## the reaction N2H4* → NH2NH* + H* on Mo(321) precovered with 6.3 I per nm², 1.11 nm² cell
rev-vdW-DF2 results
remark: the barrier may be too high, as the path starts above the reactants' lowest state
N–H distance in the transition state, breaking bond: 1.28 Å
magnitude of the imaginary frequency at the transition state in the rigid-slab approximation: 989 cm-1
net QTAIM charge on the adsorbate in the transition state: -0.29 e
E_ZPE(TS) − E_ZPE(IS): -0.18 eV

## regular As–As bond with a single additional O atom, near the Al2O3/As-terminated In0.5Ga0.5As(001) interface, 1.2 Å into the In0.5Ga0.5As from interface 1, the upper As-terminated (001) face of In0.5Ga0.5As against Al2O3
HSE06 hybrid DFT results
remark: one site in one model; shallow levels aren't counted; the passivant doesn't stay bonded at the defect; the defect moves or rebonds away from this site; includes a wider rearrangement of the stack
preferred charge state in the p-type limit (Fermi level at the In0.5Ga0.5As VBM): 1 e
stable charge q at the In0.5Ga0.5As conduction-band edge Fermi level position: -2 e

## second transition state in the aqueous oxidation of the Ge-Si bond of Ge(SiH3)(OH)2-SiH3 (a cluster model of SiGe) by H2O2, 6 further explicit waters, etchant at 1 mol/L, multistep oxidation; at this point: H transfer
ωB97M-V/SMD//B3LYP-D4 results
Wiberg bond index of the Ge–Si bond to the leaving group: 0.79
intrinsic atomic orbital (IAO) charge on the Ge center: 0.72 e
leaving Si atom charge (IAO): 0.64 e

## elementary step CH2CHCHC* + * → CHCHCHC* + H* on Ir(100)
rev-vdW-DF2 results
remark: not checked against measurements
reaction energy E_rxn, non-interacting separate adsorbates: -0.42 eV

## clean TiN(100) after replacing N with 3 F at 8.4 nm⁻², recoil ejection of F from the surface, kick along the outward normal to the F atom, which has 1 F-Ti bond to the surface and is outermost, 0.71 nm² cell at 0 K
r²SCAN molecular dynamics results
remark: not checked against measurements
estimated outward kinetic energy of the ejected F atom after a recoil of 9.341 eV: 2.31 eV

## Pd2Si (palladium silicide) in P-62m, In at the Si position, the lowest of the inequivalent sites
PBEsol on r²SCAN geometries results
remark: not checked against measurements
solution energy of In relative to bulk In and bulk Si: 0.85 eV

## H in place of one Ta atom 3.3 Å below the Si-terminated TaSi2(10-12) surface, H sits at the side of the vacancy, whose formation is included
BEEF-vdW on rescaled rev-vdW-DF2 geometries results
remark: the same calculation in rev-vdW-DF2 missed its lab check on pure metals
H-for-Ta substitution energy vs. ½ H2(g) and bulk Ta: 3.65 eV
impurity segregation energy, E(this site) − E(same site type 4.2 Å deep): -0.63 eV

## gaseous Fe(CO)4(NMe3)⁻, doublet, in loosely held pieces, anion of: tetracarbonyl(trimethylamine)iron
ωB97X-D3(BJ) results
zero-point energy correction: 4.196 eV

## amorphous silicon oxycarbide with 9% C and no H (modelled as Si42C10O64), reaction Si-C + HBr → Si-Br + H-C of one molecule with one Si-C bond, mean over 2 typical bonds
rev-vdW-DF2 on r²SCAN+rVV10 geometries results
remark: barely checked against measurements; the glass is a bond-switching model; probably about 0.2 eV too low, to judge by coupled cluster on molecules; the molecule may have easier ways to react; the search may have missed a lower form; at some sites a higher saddle may lie on the way
TS energy (relative to the isolated molecule and bare glass): 2.78 eV
activation energy Ea from the lowest-energy pre-reaction state at the bond: 3.21 eV

## amorphous indium gallium zinc oxide with an atomic ratio of In:Ga:Zn = 1:3:6, Ga atom (bonded to 4 O; 3.98 Å from the defect) at an O vacancy holding one H (charge -1; as H on metal; the missing O was bonded to 2 Ga and 2 Zn; nearest metals Zn at 1.8 Å, Zn at 2.2 Å, Ga at 2.7 Å, Ga at 3.1 Å and Ga at 3.4 Å)
r2SCAN meta-GGA results
remark: not checked against measurements; a learned potential made the glass; it may ionize in a larger cell; metals trap two of the electrons, and in HSE06 such forms are almost never as stable as charge +1; without the cell's charged background, about 0.2 eV higher per unit of positive charge; with the core hole its sign may differ
initial-state chemical shift of the Ga 1s binding energy from its mean in the defect-free film: 0.01 eV
Ga 1s binding energy shift in the initial-state approximation, relative to the same atom without the defect: -0.34 eV

## clean Ge(001)-(2×1) apart from the reaction site, reaction GeCl3* → GeCl2* + Cl* (decomposition of an adsorbed fragment; the group's Cl moves to a surface Ge atom that is two bonds from its site, and its Ge atom bonds to a surface Ge atom that is two bonds from its site) at the two atoms of one dimer (Ge-GeCl3 and Ge-Cl), 2.56 nm² cell
RPBE//r²SCAN+rVV10 results
remark: not checked against measurements; a state with two lone dangling bonds may have a lower, spin-polarized form; other bonds change too
E_rxn: 0.14 eV

## α-cristobalite SiO2(101) surface with 2.4 OSi(CH3)3 and 2.4 OH groups per nm², C atom (in a molecule with no bond to the surface; bonded to 2 H and 2 C) of intact adsorbed (3-aminopropyl)triethoxysilane, coverage 0.61 per nm²
r²SCAN on r²SCAN+rVV10 geometries results
remark: one of several forms of this termination
Bader atomic charge q(C) in the electronic ground state: 0.05 e
C Bader charge (core-hole state, incl. hole charge): -1.09 e
ΔN_Bader of the adsorbate (core-hole state minus ground state, overestimates charge transfer): 0.09

## wurtzite gallium nitride, F at the N position complexed with Sc at the Ga position, net spin 1 μB at charge +1 and 0 μB at charge 0
HISS results
remark: one charge is never the lowest (negative U); it has rearranged away from the named sites; such values missed their lab check
vertical emission energy for radiative electron capture at charge state +1: 0.08 eV
vertical electron photoionization energy of the defect in charge state 0: 2.28 eV
vertical optical emission energy, defect to valence band, charge 0 before capture: 1.78 eV
vertical optical transition energy for hole ionization at q = +1: 3.98 eV

## F-43m CdTe containing 4.5×10²⁰ cm⁻³ of In_Cd defects (3.12% of Cd sites), periodic array of neutral dopants, at the undoped r2SCAN+rVV10 lattice, no spin-orbit coupling
TASK on r²SCAN geometries results
remark: not checked against measurements; its carriers are neither clearly free nor bound
calculated mean in-gap impurity-band position ⟨EIB⟩ − E_VBM (majority spin): 1.82 eV
calculated in-gap impurity band minimum above the VBM (majority spin): 1.53 eV
calculated upper limit of the majority-spin band of impurity gap states above the valence-band maximum (VBM): 1.87 eV
in-gap impurity band filling (majority spin): 99 %
In character of the majority-spin in-gap impurity band: 27 %
fraction of the majority-spin in-gap impurity band localized on the nearest neighbors of In: 53 %

## wurtzite aluminum nitride, Ga at the Al position complexed with Ge at the Al position, charge 0, spin 1/2, about Cs symmetry
DD-PBE0 on HSE06 geometries results
remark: this charge is never the stable one
N↑ − N↓ summed over all Al atoms: 0.18 electrons
N↑ − N↓ summed over all Ga atoms: 0.00 electrons
N↑ − N↓ summed over all Ge atoms: 0.27 electrons
N↑ − N↓ summed over all N atoms: 0.54 electrons

## α-Al2O3(1-102) after hydroxylation, with 4.1 OH/nm² in terminal and 4.1 OH/nm² in bridging positions, C atom (in C5H7O2; bonded to 3 H and C; one of 2 alike) of reacted acetylacetone (enol) (split into C5H7O2 (on Al) and H (on O)), coverage 0.82 per nm²
r²SCAN on r²SCAN+rVV10 geometries results
remark: other products may be lower
Bader atomic charge q(C) in the electronic ground state: -0.05 e
C Bader charge (core-hole state, incl. hole charge): -1.10 e
ΔN_Bader of the adsorbate (core-hole state minus ground state, overestimates charge transfer): 0.11
range of initial-state C 1s core-level shifts among like atoms (max − min): 0.19 eV

## amorphous In-Ga-O with In:Ga = 3:1, O atom (bonded to 4 In; 3.58 Å from the defect) at an O vacancy holding two H (charge +2; as one H on metal and a hydroxyl; the missing O was bonded to 4 In; nearest metals In at 2.2 Å, In at 2.2 Å, In at 2.2 Å, In at 2.7 Å and In at 3.8 Å)
r2SCAN meta-GGA results
remark: such values missed their lab check; a learned potential made the glass
NQCC C_Q for ¹⁷O: -0.97 MHz
η (EFG): 0.45

## the aqueous cleavage of the Si-O bond of Si(NH2)(OH)2-OSiH3 (a cluster model of silicon oxynitride) by HF with H3O⁺, 3 further explicit waters, etchant at 1 mol/L, its parts already together, associative path
ωB97M-V/C-PCM//B3LYP-D4 results
remark: this method missed its lab check
free energy of the product complex with respect to the isolated reactants at 25 °C: -46.5 kJ mol⁻¹

## single interstitial Sn atom in a-Ti35Al15N50, relaxed from the largest voids, mean over sites
PBEsol on r²SCAN geometries results
remark: not checked against measurements; a learned potential made the glass
formation energy in the Sn-rich limit (bulk Sn reference): 1.50 eV

## amorphous indium gallium zinc oxide with an atomic ratio of In:Ga:Zn = 2:1:2, O atom (neighbours Ga at 1.87 Å (which has 4 O), In at 2.06 Å (4 O), In at 2.09 Å (5 O)), defect-free, quenched sample 7
HSE06 ΔSCF on r²SCAN geometries results
remark: not checked against measurements; a learned potential made the glass
oxygen 1s core-level binding energy minus its mean value in the film without defects: 0.35 eV

## Si0.5Ge0.5(100) (2×1), H-capped on every dimer atom, with 19.6 nm⁻² of extra O added, recoil ejection of H from the surface, kick along the outward normal to the H atom, which has 1 H-O bond to the surface and lies 0.63 Å below the highest atom, 1.22 nm² cell at 0 K, one trajectory after a recoil of 5.672 eV
r²SCAN molecular dynamics results
pull-back force on H at 1.78 fs: 6.00 eV/Å
pull-back force on H at 4.49 fs: 2.36 eV/Å
pull-back force on H at 9.72 fs: 0.48 eV/Å
pull-back force on H at 16.61 fs: 0.09 eV/Å

## sinoite (disilicon dinitride oxide), Al at the Si position complexed with Al at the Si position, charge +1, spin 3/2, about C1 symmetry, nucleus: Al with 1 O at 1.67 Å and 3 N at 1.79 to 1.89 Å, part of the defect, 1.88 Å from the atom with the most spin
DD-PBE0 on HSE06 geometries results
²⁷Al quadrupolar coupling constant: -11.3 MHz
N↑ − N↓ in the atom's Voronoi cell: -0.003 electrons

## the reaction Rh(Me-amd)(CO)2* → Rh(CO)2* + Me-amd* on Rh(111) precovered with 15.9 Zn per nm², 1.57 nm² cell, Me-amd: N,N'-dimethylacetamidinate
harmonic transition-state theory on RPBE//rev-vdW-DF2 results
remark: the saddle is mainly another motion than the bond's breaking; may be too fast, as any rise to the separated fragments isn't counted; the reactant is unbound in this method, so this means little
decadic logarithm of the forward rate coefficient in s⁻¹ at 200 °C: 10.5
decadic logarithm of the forward rate coefficient in s⁻¹ at 300 °C: 10.9
decadic logarithm of the forward rate coefficient in s⁻¹ at 400 °C: 11.1

## monoclinic HfO2 in P21/c, C on O's site next to La on Hf's site, charge -1, on the O site with 4 Hf at 2.14 to 2.25 Å
r2SCAN meta-GGA results
remark: such values missed their lab check, which had only other elements; the frozen core may make Hf's shifts 10 to 20% too large
initial-state Hf 4f core-level binding-energy shift relative to the perfect crystal (single atom 2.6 Å from the defect center, lower value of the 2 inequivalent sites at that distance): -0.94 eV
initial-state Hf 4f core-level binding energy shift relative to the pristine crystal for an atom 2.6 Å from the defect center (higher value of 2 inequivalent site types at that distance): -0.84 eV
initial-state shift in Hf 4f core-electron binding energy (ΔCEBE) from its perfect-crystal value, for a single atom 2.9 Å from the defect center: -0.30 eV